a-SiO₂ with 1.4 free OH/nm², ligand transfer O* + Htfac → O-H* + tfac* (tfac = trifluoroacetylacetonate), which hands tfac to a top Si atom (originally bonded to 4 O), 1.45 nm² cell by r2SCAN+rVV10 (remark: not checked against measurements; one patch of a glass that a learned potential made; other bonds change too; the site is in a strained three-membered ring; the surface is metastable, as it has a lower form) => reverse activation barrier, Ea,rev 1.49 eV
(2×1) Si(100) with one fluorine atom chemisorbed on each atom of the surface dimers, etch step (*Si)CF3 + HF(g) → *SiF + CHF3(g) (HF breaking the last C-Si back bond; once the site has reacted with 2 F2; C in place of the reacting Si atom), 1.18 nm² cell by RPBE//r2SCAN+rVV10 (remark: r2SCAN+rVV10 missed its lab check on barriers; may include the relief of strain in an etched pit) => ΔE‡_rev (adsorbed products → TS) 3.69 eV